With r²SCAN+rVV10, we obtain for PdAlTe$_2$ [I-42d, tetragonal] a magnetic moment of 0.00 Bohr magnetons per atom.